When the reaction Mo(CH2CHCH2)Cp(CO)2* + H* → MoCp(CO)2* + CH3CHCH2* on Mo(110) is calculated with r2SCAN+rVV10//rev-vdW-DF2 (remark: this method puts whole depositions too far uphill), the reaction energy E_rxn, non-interacting separate adsorbates is -0.67 eV.